| Compound | Space group | Case | Functional | Remark | ¹⁷O principal hyperfine coupling constant (smallest in magnitude) [MHz] | Principal component of A(¹⁷O) with the second-largest magnitude [MHz] | Largest-magnitude principal value of the ¹⁷O hyperfine tensor [MHz] | Core spin-polarisation contribution to A_iso(¹⁷O) [MHz] |
|---|---|---|---|---|---|---|---|---|
| m-HfO2 | - | substitutional iron impurity at the hafnium site (Fe_Hf), charge -2, spin 2, about C1 symmetry, nucleus: O with 3 Hf at 2.08 to 2.19 Å and 1 Fe at 2.31 Å, 2.31 Å from the atom with the most spin | HSE06 | - | -4.69 | -5.05 | -9.93 | 0.78 |
| α-quartz SiO2 | P3221 | Se on O's site, charge -1, spin 1/2, about C1 symmetry, nucleus: O with 2 Si at 1.59 to 1.67 Å, 1.67 Å from the atom with the most spin | HSE06 | this charge is never the stable one | -15.9 | -16.4 | -23.5 | 1.21 |
| α-Al2O3 | R-3c | Zr on Al's site, charge -1, spin 1, about C3 symmetry, nucleus: O with 4 Al at 1.86 to 2.00 Å, 3.27 Å from the atom with the most spin, mean of 3 alike | HSE06 | - | -1.57 | -1.60 | -2.85 | 0.10 |